fluorite-type RhH2
functional: DFT-r2SCAN
magnetization M: 0.00 μB/atom

hexagonal AcKS2 (space group P6_3/mmc)
functional: r2SCAN+rVV10
magnetization M: 0.00 μB/atom

rhombohedral Ti3Bi2As2O12 (space group R3)
functional: DFT-r2SCAN
magnetization M: 0.00 μB/atom

cubic ZnAu2Ag (space group Fm-3m)
functional: DFT-r2SCAN
magnetization M: 0.00 μB/atom

rhombohedral BaTl2Se2 (space group R-3m)
functional: optB88-vdW
magnetization M: 0.00 μB/atom

Ho2CoGe6 (space group Amm2)
functional: DFT-r2SCAN
remark: 4f moments left out
magnetization M: 0.00 μB/atom

orthorhombic IrSrH7 (space group P2_12_12_1)
functional: r2SCAN+rVV10
magnetization M: 0.00 μB/atom

rhombohedral CdPb2TeO6 (space group R-3)
functional: DFT-r2SCAN
magnetization M: 0.00 μB/atom

RbCa4P3 (space group R-3m)
functional: r2SCAN+rVV10
magnetization M: 0.00 μB/atom

BaMn2N2 (space group I4/mmm)
functional: DFT-r2SCAN
magnetization M: 0.00 μB/atom

Rb2Pb4O7 (space group P-1)
functional: DFT-r2SCAN
magnetization M: 0.00 μB/atom

rhombohedral Al3MgLa2 (space group R-3m)
functional: DFT-PBE
magnetization M: 0.00 μB/atom

Li2PdIn (space group F-43m)
functional: DFT-r2SCAN
magnetization M: 0.00 μB/atom

LiPt (space group P63/mmc)
functional: DFT-r2SCAN
magnetization M: 0.00 μB/atom

hexagonal Cu2Th (space group P6/mmm)
functional: DFT-r2SCAN
magnetization M: 0.00 μB/atom

orthorhombic Cu4CsP2 (space group Cmmm)
functional: DFT-r2SCAN
magnetization M: 0.00 μB/atom

tetragonal Be2AuW2 (space group P4/mbm)
functional: DFT-r2SCAN
magnetization M: 0.00 μB/atom

trigonal LiAs (space group P3_221)
functional: r2SCAN+D4
magnetization M: 0.00 μB/atom

rhombohedral WLi3O3N (space group R3m)
functional: DFT-r2SCAN
magnetization M: 0.00 μB/atom

anti-Ruddlesden-Popper Sr4Sb2O (space group I4/mmm)
functional: r2SCAN+rVV10
magnetization M: 0.00 μB/atom

tetragonal MgLi2SiSe4 (space group I-4)
functional: DFT-r2SCAN
magnetization M: 0.00 μB/atom

HgPdF6 (space group R-3)
functional: r2SCAN+rVV10
magnetization M: 0.00 μB/atom

tetragonal Ga3Ag9Ti4 (space group P4/mmm)
functional: r2SCAN+rVV10
remark: the magnetic order is undecided
magnetization M: 0.00 μB/atom

hexagonal LiNa2K3Sb2 (space group P6_3/mmc)
functional: r2SCAN+rVV10
magnetization M: 0.00 μB/atom